GeHfO8Si2 (space group Pmmm, no. 47), at 10 GPa by r2SCAN meta-GGA => electron effective mass 0.55 electron masses
Na2NbO6Ta (space group R3, no. 146), +1% biaxial strain parallel to (0001) by GGA-PBE (remark: doubtful) => hole mass (harmonic mean over directions) 3.006 m_e
Ge2SbScTe5 (space group P3m1), on the lattice of Ge2SbAlTe5 by rVV10 => theoretical band gap 0.41 eV
Be2Se2Te3Zn3 (space group R3m, no. 160) by PET-OMAD-S (machine-learned potential) => lowest optical phonon at the zone centre (negative if imaginary) 34.11 cm⁻¹
Ba2HfS4 (space group I4/mmm), +1.5% biaxial strain in the (100) plane, other dimensions held by PET-MAD-S 1.6 (machine-learned potential) => energy relative to the unstrained cell 5.391 meV/atom, mean in-plane stress, positive in tension 2.017 GPa
N2NbZr (space group P4/mmm, no. 123), -1.5% biaxial strain parallel to (001) by GGA-PBEsol => volume 10.8 Å³ per atom
NiPdSi2 (space group P21, no. 4) by GGA-PBEsol => density of states within about 0.2 eV of the Fermi level 0.297 states/eV per atom
CO8SiSn2 (space group C2, no. 5), +1% biaxial strain parallel to (100) by GGA-PBE => longest distance from Sn to its first shell of neighbours 2.017 Å, strain normal to the (100) plane -0.827 %
MoN2Ta (space group P4/mmm, no. 123) by GGA-PBEsol (remark: without LO-TO splitting) => highest zone-center phonon 481 cm⁻¹
AlInSb2 (space group R3m, no. 160), lattice fixed to that of GaAlSb2 by DFT-LDA => bulk modulus 77 GPa
O4SiTi (space group C2, no. 5), +1.5% (001) biaxial strain, out-of-plane dimension fixed by WC => mean in-plane stress, positive in tension 3.475 GPa
BiFe2O6Sc (space group R3, no. 146), FM by HSE06 hybrid DFT => largest spin moment on one atom 3.975 μB